Calculated properties

Ba2ScVO6 (Fm-3m, no. 225) was studied in DFT-r2SCAN, where its splitting of the top two valence bands equals 0.00 eV. Within DFT-r2SCAN, BaSrCaWO6 (Cm, no. 8) is found to have a splitting of the top two valence bands of 0.06 eV. NaYSe2 (R-3m, no. 166) was studied in r2SCAN+rVV10, where its splitting of the top two valence bands equals 0.00 eV. LiDySe2 (R-3m, no. 166) was studied in DFT-r2SCAN, where its splitting of the top two valence bands equals 0.02 eV. Within DFT-r2SCAN, Ag2HfF6 (P2_1/c, no. 14) is found to have a splitting of the top two valence bands of 0.00 eV. ordered Ba2Sr0.75Ca0.25WO6 (P-1, no. 2) was studied in DFT-r2SCAN, where its splitting of the top two valence bands equals 0.00 eV. Ba3AsN (Pnma, no. 62) was studied in r2SCAN+rVV10, where its splitting of the top two valence bands equals 0.00 eV. Within DFT-r2SCAN, Ag2MgGaF7 weberite is found to have a splitting of the top two valence bands of 0.00 eV. Rb2IrH7 (C2/c) was studied in DFT-r2SCAN, where its splitting of the top two valence bands equals 0.00 eV. Y2GeMoO8 (I-4, no. 82) was studied in DFT-r2SCAN, where its splitting of the top two valence bands equals 0.00 eV. Within DFT-r2SCAN, Y4O4S3 (Amm2, no. 38) is found to have a splitting of the top two valence bands of 0.50 eV. NaZnP (P4/nmm, no. 129) was studied in DFT-r2SCAN, where its splitting of the top two valence bands equals 0.00 eV. Within DFT-r2SCAN, CsSrIrH6 (P312, no. 149) is found to have a splitting of the top two valence bands of 0.00 eV. TlSbO3 (P6_322, no. 182) was studied in r2SCAN+rVV10, where its splitting of the top two valence bands equals 0.57 eV. Within DFT-r2SCAN, calcium dihydrogen phosphate (P-1, no. 2) is found to have a splitting of the top two valence bands of 0.01 eV. Within DFT-r2SCAN, Na6Si2S7 (C2/c, no. 15) is found to have a splitting of the top two valence bands of 0.00 eV. Within DFT-r2SCAN, RbKReH9 (Pnma, no. 62) is found to have a splitting of the top two valence bands of 0.00 eV. Within r2SCAN+rVV10, Rb2K2ZnP2 (R-3m, no. 166) is found to have a splitting of the top two valence bands of 0.13 eV. Within r2SCAN+rVV10, TlDyP2Se6 (P2_1, no. 4) is found to have a splitting of the top two valence bands of 0.09 eV. tetragonal tungstic oxide (P4/ncc, no. 130) was studied in DFT-r2SCAN, where its splitting of the top two valence bands equals 0.00 eV. Within r2SCAN+rVV10, Li2CdI4 (I-4, no. 82) is found to have a splitting of the top two valence bands of 0.00 eV. Ba4OS3 (Pmm2, no. 25) was studied in r2SCAN+rVV10, where its splitting of the top two valence bands equals 0.00 eV. CsRbTiSe2S (C2/m) was studied in r2SCAN+rVV10, where its splitting of the top two valence bands equals 0.00 eV. Within DFT-r2SCAN, Pd2V2O7 (C2/c, no. 15) is found to have a splitting of the top two valence bands of 0.01 eV.